Within r2SCAN, monoclinic Au1 Ga4 Pt2 (space group C2/m) is found to have a ⟨V_Bader⟩(Pt) of 22.6 Å³, a ⟨V_Bader⟩(Au) of 23.0 Å³ and a ⟨V_Bader⟩(Ga) of 13.8 Å³.

Within r2SCAN, tetragonal As1 Mn1 Nd1 O1 (space group P4/nmm) is found to have a ⟨V_Bader⟩(Nd) of 18.0 Å³, a ⟨V_Bader⟩(Mn) of 13.7 Å³, a ⟨V_Bader⟩(As) of 29.0 Å³ and a ⟨V_Bader⟩(O) of 13.3 Å³.

monoclinic Cd2 Fe3 O8 (space group C2) was studied in r2SCAN+U, where its ⟨V_Bader⟩(Cd) equals 15.0 Å³, its ⟨V_Bader⟩(Fe) equals 7.0 Å³ and its ⟨V_Bader⟩(O) equals 12.5 Å³.

Within r2SCAN, tetragonal Ac1 F8 La1 Li2 (space group I-4) is found to have a ⟨V_Bader⟩(Li) of 3.1 Å³, a ⟨V_Bader⟩(La) of 17.6 Å³, a ⟨V_Bader⟩(Ac) of 20.6 Å³ and a ⟨V_Bader⟩(F) of 15.7 Å³.